Computed values

Ta₂Mn₃Si (101̄0) in P6₃/mmc, No. 194, 8.3 Å film / DFT-HSE06 / N(E) within ~0.2 eV of EF 0.444 states/eV per atom / largest single-site spin moment (m_max) 4.003 Bohr magnetons
FeAuSb₄ (010) in P2₁/c, No. 14, 12.8 Å film / MS0 / N(E) within ~0.2 eV of EF 0.343 states/eV per atom / electron spin polarization in an energy window around EF 19.92 % / largest single-site spin moment (m_max) 1.585 Bohr magnetons
blue gold (AuIn₂), (311)-oriented surface, 9.9 Å film / DFT-r2SCAN / N(E) within ~0.2 eV of EF 0.421 states/eV per atom
TaV₂W₃ in P4/mmm, No. 123 / DFT-r2SCAN / N(E) within ~0.2 eV of EF 0.798 states/eV per atom
La2RhAs2 in P63/mmc, (11-20) surface, 6.4 Å film / rev-vdW-DF2 / N(E) within ~0.2 eV of EF 0.860 states/eV per atom
Ir₂CoPt (110) in P4mm, No. 99, 7.6 Å film / DFT-r2SCAN / N(E) within ~0.2 eV of EF 1.257 states/eV per atom / electron spin polarization in an energy window around EF -9.10 % / largest single-site spin moment (m_max) 2.125 Bohr magnetons
LaPdSb₂ in P4/nmm, No. 129 / DFT-r2SCAN / N(E) within ~0.2 eV of EF 0.629 states/eV per atom
CdSnBi₂ in I4̄2d, No. 122 / DFT-r2SCAN / N(E) within ~0.2 eV of EF 0.055 states/eV per atom
MgCoGa2, (010) film, about 7 Å thick (on the ordered crystal's own axes) / DFT-PBEsol / N(E) within ~0.2 eV of EF 0.649 states/eV per atom
PtPdSi₄ in R3̄m, No. 166 / DFT-r2SCAN / N(E) within ~0.2 eV of EF 0.293 states/eV per atom
Mn2IrN in P-6m2, (11-20) surface, 11.9 Å film / DFT-PBEsol (remark: doubtful) / N(E) within ~0.2 eV of EF 0.939 states/eV per atom / electron spin polarization in an energy window around EF 4.65 % / largest single-site spin moment (m_max) 2.508 Bohr magnetons
SrLaPd₂As₂ (112̄0) in P3̄m1, No. 164, 8.6 Å film / mTASK / N(E) within ~0.2 eV of EF 0.616 states/eV per atom